First-principles data

[MGGAC] Hf4ZnN2S in P-6m2, neutral N interstitial, 32-atom cell: average DOS within approximately ±0.4 eV of the Fermi level = 0.270 states/eV per atom
[GGA-PBEsol] La3RuIn, film, in (10-10) orientation,, approximately 13 Å thick, indexed in the unit cell of the ordered structure: calculated band gap = 0.00 eV
[GGA-PBEsol] Mg3HgTeSe3 in R3m: B0 = 45 GPa
[GAM] NbFeSe2 in P21/c: average DOS within approximately ±0.4 eV of the Fermi level = 0.510 states/eV per atom, spin polarization near EF = -22.10 %, largest local magnetic moment (spin contribution) = 2.445 μ_B